Simulation summary

| compound | space group | functional | result |
|---|---|---|---|
| Ni2In-type barium dihydride | - | r2SCAN | principal EFG component V_zz at the Ba site 15.2 ×10²¹ V/m²; asymmetry parameter of the electric field gradient at Ba 0.00; size of the Ba NMR quadrupolar coupling C_Q 86.9 MHz; max. NQR freq. (Ba) 43.5 MHz |
| BaAg₂U₂S₇ | #139 | HSE06 | computed smallest direct gap 0.57 eV |